Computed values

DFT-PBEsol gives the cobalt platinum germanide Co5Pt3Ge4 (Pm, monoclinic) (remark: doubtful: the cell and its end members may not have kept one structure) a ΔE_mix vs. Pnma Co2Ge and Pnma Pt2Ge of 45.87 meV/atom.